Calculated properties

Within DFT-r2SCAN, L12 TiPt3 (Pm-3m) (at 300 K) is found to have a cubic forces at classical thermal displacements percent of harmonic of 17, a four phonon percent of heat carrying phonons scattering of 8 and a tunnelling percent of conductivity of 2.

tetragonal MgAl2Se4 (I-42m) was studied in DFT-r2SCAN, where its powder d equals 4.89 pm/V, its largest d with pump and harmonic polarised alike equals 6.68 pm/V and its Miller ratio equals 0.076 pm/V.